DFT-PBEsol predicts that a neutral Sr vacancy (V_Sr) (site 1 of 2) in Sr3ScTi2O9 in P-3m1 (30-atom host supercell) has an electronic DOS in a window of about ±0.4 eV centered on the Fermi energy of 0.607 states/eV per atom. mBEEF gives a Ga dopant on an In site (Ga_In) in Zr2AgIn in I4/mmm (sublattice concentration 1/8) an electronic DOS in a window of about ±0.4 eV centered on the Fermi energy of 0.914 states/eV per atom. DFT-PBEsol predicts that HfAgAu3 in Amm2 (remark: doubtful: it relaxed to a cell whose proportions differ from the given one's by over 8%) has an electronic DOS in a window of about ±0.4 eV centered on the Fermi energy of 0.434 states/eV per atom and a mixing energy relative to HfAu4 and HfAg4 in the I4/mmm structure of -23.65 meV/atom. DFT-HSE06 gives a neutral Mg vacancy (V_Mg) in Mg3Ir2PtIn3 in P-62m (27-atom host supercell) an electronic DOS in a window of about ±0.4 eV centered on the Fermi energy of 0.359 states/eV per atom. DFT-PBEsol predicts that a Pt dopant on an In site (Pt_In) in rock-salt indium phosphide (sublattice concentration 1/16) has an electronic DOS in a window of about ±0.4 eV centered on the Fermi energy of 0.446 states/eV per atom. DFT-r2SCAN gives a Ni dopant on a Co site (Ni_Co) in IrRhCoCu in P3m1 (sublattice concentration 1/9) an electronic DOS in a window of about ±0.4 eV centered on the Fermi energy of 0.745 states/eV per atom, a DOS spin polarization near E_F of -15.64 %, a total spin moment per cell of 28.88 μ_B and a maximum atom-resolved spin moment of 2.126 μ_B. DFT-HSE06 gives Ti substituting for Sc in Ca2ScPd3As4 in P-4m2 (1 in 4) an electronic DOS in a window of about ±0.4 eV centered on the Fermi energy of 0.271 states/eV per atom. HSE12s gives NbWRuCo5 in Pmm2 an electronic DOS in a window of about ±0.4 eV centered on the Fermi energy of 0.324 states/eV per atom. rMS-RPBEl predicts that a Si dopant on an Al site (Si_Al) in YPt4Ga2Al in R-3m (sublattice concentration 1/4) has an electronic DOS in a window of about ±0.4 eV centered on the Fermi energy of 0.279 states/eV per atom. r2SCAN+SOC predicts that F substituting for Cl in Cs2NbClI5 in I4mm (1 in 4) has an electronic DOS in a window of about ±0.4 eV centered on the Fermi energy of 0.675 states/eV per atom. DFT-HSE06 predicts that Sr4Pt2Pd in R-3m has an electronic DOS in a window of about ±0.4 eV centered on the Fermi energy of 0.262 states/eV per atom, a Hill shear modulus of 19.79 GPa, a Hill-averaged Young's modulus of 51.14 GPa, a stiffness matrix element C11 of 66.63 GPa, a stiffness matrix element C12 of 27.10 GPa and a stiffness matrix element C13 of 30.56 GPa. DFT-r2SCAN predicts that a P dopant on a S site (P_S) (site 2 of 5) in TaW3S5Te3 in Pm (sublattice concentration 1/10) has an electronic DOS in a window of about ±0.4 eV centered on the Fermi energy of 0.353 states/eV per atom.